{"compound": "CdMnTe2", "space_group": "P3m1", "system": "(11-20) surface, 6.8 Å film", "method": "PBEsol", "remark": "not the ground state", "mean distance to the nearest neighbour [Å]": 2.686, "distance between the film's outermost nuclei [Å]": 4.961, "shortest distance between two atoms [Å]": 2.638}